Task: estimate the RPA@r2SCAN result for rutile VO2 (space group P42/mnm).
Answer: energy relative to the fluorite phase -267.8 meV per atom

Q: What does MACE-MPA-0 (machine-learned potential) give for tetragonal HfO$_{2}$?
A: The energy relative to the fluorite phase is -26.18 meV per atom.